Simulation summary

Q: What does DFT-r2SCAN give for Y3ScO6 (Ia-3)?
A: The formation energy is -3.8 eV atom⁻¹.